Simulation summary

compound & space group & case & theory & remark & result & measured \\
\hline
CsPbIF$_2$ & P4/mmm, no. 123 & - & GGA-PBE & doubtful & average high-frequency dielectric constant 3.551; direction-averaged n(0) 1.884 & - \\
Pb2CGe & Pmn21 & - & PET-MAD-S 1.6 (machine-learned potential) & - & E$_{form}$ 0.91 eV/atom & - \\
Mg$_2$GeSiO$_6$ & R3, no. 146 & - & DFT-LDA & doubtful: it includes the strain energy of another functional's geometry & E$_{form}$ -2.70 eV/atom & - \\
LiAgSnNi$_3$O$_8$ & R3m, no. 160 & - & PET-OMat-S (machine-learned potential) & without LO-TO splitting & maximum zone-center phonon frequency (no LO-TO splitting) 596 cm⁻¹ & - \\
AgPd$_2$FeO$_4$ & C2/m, no. 12 & - & GGA-PBE & doubtful: it includes the strain energy of another functional's geometry & E$_{form}$ -0.60 eV/atom & - \\
Sn$_2$HfTiO$_6$ & P4/mmm, no. 123 & - & RPBE & - & cell volume per atom 13.6 Å³/atom & - \\
CrO & P42/mmc & +0.8% biaxial strain in the (001) plane & GGA-PBEsol & - & magnetic moment per atom 0.00 μB per atom & - \\
moganite (SiO2) & C2/c & +1% uniaxial strain along [001] & Vashishta (force field) & - & total energy per atom referenced to zero strain 0.229 meV atom⁻¹; uniaxial stress (tension positive) 0.553 GPa & - \\
Rb$_2$Sn$_2$H$_5$Br & P4/mmm, no. 123 & - & GGA-PBE & - & lattice constant a 4.571 Å; c lattice constant 10.80 Å; calculated density 3.628 g/cm³; average nearest-neighbour interatomic distance 2.474 Å; shortest bond length from Sn to its first coordination sphere 2.046 Å; longest Sn–neighbour distance in the first coordination sphere 2.291 Å & - \\
NbWS$_2$Te$_2$ & P-6m2, no. 187 & +2.25% shear strain between [11-20] and [0001] & r2SCAN+rVV10 & - & N(E) within ~0.2 eV of E$_F$ 0.775 states/eV per atom; total energy per atom referenced to zero strain 0.555 meV atom⁻¹; shear stress component 0.338 GPa & - \\
cubic SrHfO$_3$ & - & - & vdW-DF-C09 & - & cell volume per atom 13.9 Å³/atom & - \\
Sr$_2$HfPbO$_6$ & I4/m, no. 87 & - & SevenNet-l3i5 (machine-learned potential) & - & cell volume per atom 14.6 Å³/atom & - \\
ScLuAl$_2$O$_6$ & P-3m1, no. 164 & - & r²SCAN & - & calculated direct band gap 4.903 eV & - \\
LuGa$_2$AlO$_6$ & Cm, no. 8 & - & GGA-PBE & doubtful & hole conductivity effective mass (directional harmonic mean) 2.857 m_0 & - \\
FeCu & P4/mmm, no. 123 & - & WC & - & cell volume per atom 11.4 Å³/atom & - \\
Pt$_2$Ni$_2$Ga$_3$Al$_3$ & Pm, no. 6 & +3% biaxial strain in the (001) plane, other dimensions held & RPBE & - & calculated E$_{gap}$ 0.00 eV & - \\
Ti$_2$SSe$_3$ & P3m1, no. 156 & - & optB88-vdW & - & compression modulus 40 GPa & - \\
InAl$_2$P$_3$ & R3, no. 146 & on the lattice of InGa2P3 & HSE06@PBE & - & calculated direct band gap 2.538 eV & - \\
WMoS3Te & P3m1 & +3% biaxial strain in the (0001) plane & PET-OMat-S+D3(BJ) (machine-learned potential) & - & total energy per atom referenced to zero strain 24.90 meV atom⁻¹; average of the two in-plane principal stresses (tension taken as positive) 6.737 GPa & - \\
GeSiO4 & Cmmm & - & GW (G0W0@PBE) & - & calculated direct band gap 4.937 eV & - \\
Mg4Ge2SnSiN8 & P1 & +0.75% shear strain between [001] and [100] & GGA-PBE & - & total energy per atom referenced to zero strain 0.185 meV atom⁻¹; shear stress component 0.652 GPa & - \\
NbVO5 & Pmn21 & - & PBE+U & - & hole conductivity effective mass (directional harmonic mean) 2.280 m_0 & - \\
AlCu & P4/mmm & +2.25% biaxial strain in the (001) plane & r²SCAN & doubtful & total energy per atom referenced to zero strain 4.879 meV atom⁻¹ & - \\
Ta$_3$AlC$_2$ MAX phase & - & +1.2% biaxial strain in the (0001) plane & GGA-PBEsol & - & calculated E$_{gap}$ 0.00 eV & - \\
Nb2S5 & P2/m & at 3 GPa & r2SCAN+rVV10 & - & N(E) within ~0.2 eV of E$_F$ 0.539 states/eV per atom & - \\
In$_2$TeSe & - & isolated sheet, +2.25% biaxial strain in its plane & GGA-PBE & - & lowest optical phonon frequency at Γ (imaginary shown as negative) 33.26 cm⁻¹ & - \\
tetragonal BaTiO$_3$ & P4mm, no. 99 & - & r²SCAN & doubtful & hole conductivity effective mass (directional harmonic mean) 1.242 m_0 & - \\
KBiO$_2$ & R-3m, no. 166 & - & revPBE+D3(BJ) & - & calculated direct band gap 1.779 eV & - \\
L21 Ni$_2$MnGa & - & - & SevenNet-0 (machine-learned potential) & - & cell volume per atom 12.2 Å³/atom & - \\
HfPdNi & Pnma, no. 62 & at 10 GPa & r²SCAN & - & N(E) within ~0.4 eV of E$_F$ 0.627 states/eV per atom & - \\
Mg$_3$ZnSe$_4$ & P-43m, no. 215 & - & PET-OMat-S (machine-learned potential) & - & G$_{VRH}$ 18.56 GPa; VRH Young's modulus 49.21 GPa; single-crystal elastic constant C11 62.60 GPa; single-crystal elastic constant C12 39.35 GPa; single-crystal elastic constant C44 25.39 GPa; Poisson's ratio from the Hill-averaged bulk and shear moduli 0.326 & - \\
AlN & - & - & GGA-PBEsol & - & lowest optical phonon frequency at Γ (imaginary shown as negative) 234.4 cm⁻¹; average high-frequency dielectric constant 4.581; direction-averaged n(0) 2.140; linear birefringence (e-ray index minus o-ray index) 0.051 & electronic permittivity = 4.6, refractive index = 2.25 (wurtzite, at 400 nm) \\